Computed values

reaction TiF4(g) + 3 SiH4(g) → TiSi2(s) + SiF4(g) + 6 H2(g)
functional: optB88-vdW//rev-vdW-DF2
remark: this method missed its lab check, putting depositions too far uphill
electronic energy change of the reaction, ΔE: -1.07 eV
reaction Gibbs energy at 200 °C with all gaseous species at partial pressures of 1 bar: -2.46 eV
reaction Gibbs energy at 300 °C with all gaseous species at partial pressures of 1 bar: -2.72 eV
reaction Gibbs energy at 400 °C with all gaseous species at partial pressures of 1 bar: -3.00 eV

α-cristobalite SiO2(101) with 4.9 single silanols per nm², reaction O-WF5* + HCOOH → O-WF4(O2CH)* + HF (co-reactant's ligand exchange; following O-H* + WF6 → O-WF5* + HF; the grafted W is bonded to one O of the surface), 1.63 nm² cell
functional: transition-state theory on rev-vdW-DF2//r2SCAN+rVV10
remark: r2SCAN+rVV10 missed its lab check on barriers; a higher saddle may lie on the way; the products lie above the transition state
base-10 logarithm of the forward reaction rate (s⁻¹ per vacant site) for the gaseous reactant at 1 Torr and 100 °C: -4.1
base-10 logarithm of the forward reaction rate (s⁻¹ per vacant site) for the gaseous reactant at 1 Torr and 200 °C: -3.2
base-10 logarithm of the forward reaction rate (s⁻¹ per vacant site) for the gaseous reactant at 1 Torr and 300 °C: -2.5
base-10 logarithm of the forward reaction rate (s⁻¹ per vacant site) for the gaseous reactant at 1 Torr and 400 °C: -2.0
log10 k for the surface reaction of the adsorbed reactant (k in s⁻¹, 100 °C): -2.4
log10 k for the surface reaction of the adsorbed reactant (k in s⁻¹, 200 °C): 0.6

a-In-Zn-O (cation ratio In:Zn = 1:1), In atom (neighbours O at 2.09, 2.09, 2.11, 2.20 and 2.26 Å; nearest metal Zn at 3.21 Å; 4.7 Å from the defect) at an O vacancy holding one H (charge 0; as H on metal; the missing O was bonded to 3 In; nearest metals In at 2.0 Å, In at 2.3 Å, Zn at 2.8 Å, In at 2.8 Å and Zn at 3.2 Å)
functional: r2SCAN meta-GGA
remark: not checked against measurements; a learned potential made the glass; it may ionize in a larger cell; this method's Ga and In couplings were 30 to 70% too small in two measured radicals; the isotropic part lacks core polarization; this form is never the stable one in HSE06
Fermi contact term for ¹¹⁵In: 86.7 MHz
principal ¹¹⁵In hyperfine coupling constant of least magnitude: 84.7 MHz
A$_{mid}$(¹¹⁵In) (hyperfine principal value of intermediate magnitude): 84.8 MHz
¹¹⁵In hyperfine interaction along the principal axis of strongest coupling: 90.4 MHz

the third transition state in the aqueous cleavage of the Si-O bond of SiF3-OAl(OH)2(H2O) (a cluster model of a silicate of Al) by water (helped by H3PO4), 3 further explicit waters, etchant at 1 mol/L, associative path; at this point: H transfer
functional: ωB97M-V/SMD//B3LYP-D4
bond order (Wiberg) of the Si–O linkage to the departing fragment: 0.47
partial charge on the central Si from IAO population analysis: 1.94 e
intrinsic atomic orbital (IAO) charge of the departing oxygen: -0.86 e

bare Ru(0001), band of the symmetric Ru-N stretch of N bonded to two C and two Ru (mixed with the Ru-C stretch of CH2 bonded to N and Ru; one mode per cell) at the reacting site after the step NMe2* → MeN=CH2* + H* (earlier: NMe2 is adsorbed alone), 1.0 nm² cell
functional: DFT (PBEsol)
remark: the product may have lower forms
average length of the stretching bonds: 2.087 Å

a-In-Ga-O (cation ratio In:Ga = 2:1), Ga atom (bonded to 4 O; 3.67 Å from the defect) at an O vacancy (charge 0; the missing O was bonded to 4 In; nearest metals In at 1.8 Å, In at 2.1 Å, In at 2.3 Å, In at 2.7 Å and Ga at 3.7 Å)
functional: r2SCAN meta-GGA
remark: not checked against measurements; a learned potential made the glass; with the core hole its sign may differ
Ga 1s binding energy shift without final-state effects, relative to the Ga average in the defect-free film: 0.22 eV
initial-state chemical shift of the Ga 1s XPS binding energy from the same atom's defect-free value: -0.04 eV

(010) YF$_{3}$, reaction Y(Me2amd)3* → Y vacancy + Y(Me2amd)3(g) (Me2amd = N,N'-dimethylacetamidinate) at a top Y atom (originally bonded to 8 F), 1.66 nm² surface cell
functional: ωB97M-V//r2SCAN+rVV10
remark: not checked against measurements; a state may be metastable
energy change on desorption of the etch product: 3.74 eV

θ-Al$_{2}$O$_{3}$ [C2/m], complex of O-site F and O-site N, charge -1, spin 1/2, on the O site with 3 Al at a mean 1.83 Å and the O site with 4 Al at a mean 1.93 Å, about C1 symmetry, nucleus: Al with 6 O at 1.78 to 2.04 Å, 3.23 Å from the atom with the most spin
functional: HSE06 hybrid DFT
remark: this charge is never the stable one; the isotropic part lacks core polarization
a$_{iso}$(²⁷Al): 80.7 MHz
²⁷Al anisotropic hyperfine constant b (A∥ = a + 2b): 2.79 MHz